Computed values

At the r²SCAN + spin-orbit coupling level, MnCo2GaC [P4/mmm] shows a magnetic anisotropy constant of 0.12 MJ/m³ and a magnetic anisotropy energy of 0.014 meV per magnetic atom.

At the r²SCAN + spin-orbit coupling level, VPd6Sb [P4/mmm] shows a magnetic anisotropy constant of 0.52 MJ/m³ and a magnetic anisotropy energy of 0.40 meV per magnetic atom.

According to r²SCAN + spin-orbit coupling, Sr2Ni15Cu2 [R-3m, No. 166] has a magnetic anisotropy constant of 0.38 MJ/m³, a magnetic anisotropy energy of 0.039 meV per magnetic atom, a magnetic anisotropy field of 2.4 T, a magnetic hardness parameter of 1.70 and a bound on the energy product of 33 kJ/m³.

At the r²SCAN + spin-orbit coupling level, VRh [Cmmm, No. 65] shows a magnetic anisotropy constant of 0.056 MJ/m³ and a magnetic anisotropy energy of 0.0095 meV per magnetic atom.